DFT results

## Ga5N2As3 in C2, neutral As vacancy (site 1 of 2), 30-atom cell, from the pure elements
r2SCAN+D3(BJ) results
defect formation enthalpy ΔHf: 3.59 eV

## Sn2Ge4SeTe5 in Pm, neutral Te vacancy (site 3 of 5), 24-atom cell, from the pure elements
r2SCAN results
remark: doubtful
defect formation enthalpy ΔHf: 1.21 eV

## SnMo₃S₆Se₂ in P3m1, neutral Se on the Mo site (site 1 of 3), 36-atom host supercell, chemical potentials taken from the elemental phases
rVV10 results
defect formation enthalpy ΔHf: 4.67 eV

## Ni₇Fe in I4/mmm, neutral Fe-site vacancy, 32-atom supercell, Fe-rich conditions
PBEsol results
defect formation enthalpy ΔHf: 2.02 eV